Calculated properties

[r2SCAN] Pb2GeSi3C3Sn3 in Cm: formation energy = 0.6 eV/atom